{"compound": "Cu2O(100) with 5.6 bridging OH per nm² (a model of copper's native oxide)", "system": "(1,3-cyclohexadiene)(p-cymene)ruthenium adsorbed, 1.43 nm² cell", "method": "r²SCAN+rVV10", "remark": "crowded by its periodic images", "nearest-neighbour distance from the molecule's H to surface Cu [Å]": 2.42, "adsorbate net charge from Bader analysis [e]": 0.00}